Calculated properties

| compound | system | functional | remark | result |
|---|---|---|---|---|
| amorphous InGaZnO_x (In/Ga/Zn molar ratio 10/1/1) | O atom (neighbours Ga at 1.85 Å (which has 4 O), In at 2.15 Å (6 O), In at 2.17 Å (5 O), In at 2.31 Å (6 O)), melt-quench model no. 5, without defects, 1 eV smearing, energy calibration from the experimental ZnO peak position | r2SCAN with a full core hole | such values missed their lab check; a learned potential made the glass | leading-edge position of the O K-edge XAS at σ_abs = 0.25 Mb 532.09 eV; O K-edge XAS intensity-weighted average energy (IWAE, 528–548 eV) 538.74 eV; 1st peak energy in O K-XANES (of 2 peaks) 534.3 eV; position of the 2nd of 2 oxygen K-edge absorption peaks 540.7 eV |
| aminated monoclinic HfO2(001), with 3.8 bridging NH2 and 3.8 bridging OH per nm² | F atom (in C5HF6O2; bonded to C; one of 6 alike) of reacted hexafluoroacetylacetone (enol) (split into C5HF6O2 (on Hf) and H (on O)), coverage 0.95 per nm² | r2SCAN on r2SCAN+rVV10 geometries | the surface is metastable, as it has a lower form; other products may be lower | atoms-in-molecules (AIM) charge on F in the ground state -0.67 e; q_Bader(F) with the core hole (hole charge included) 0.07 e; adsorbate's uptake of Bader electrons in response to core ionisation (overstates the charge transfer) 0.10; range of initial-state F 1s core-level shifts among like atoms (max − min) 0.27 eV |
| a free-standing (111) film of 6 cation layers cut from cubic (fluorite, Fm-3m) CeO2 | 1×2 cell, bare, doped with 2 Y for Ce and 1 O vacancy per 102 Å² cell, dopants in the second cation layer | one-shot HSE06 on r2SCAN+rVV10 orbitals and geometries | not checked against measurements | solution energy (taking up bixbyite Y2O3 and giving off fluorite CeO2) 0.127 eV per Y |
| unfunctionalized (0001) face of hexagonal La2O3 | O atom (bonded to H and C, and to La of the surface; donating an H bond to O) of intact adsorbed iPrOH, surface concentration Γ = 0.83 nm⁻² | r2SCAN ΔSCF on r2SCAN+rVV10 geometries | not checked against measurements; a little less sure, as it converged slowly | O 1s core-level shift (CLS) vs. O bonded to H and C in gas-phase iPrOH -1.81 eV; final-state (screening) part of the O 1s shift (relative to O bonded to H and C in gaseous iPrOH) -1.84 eV |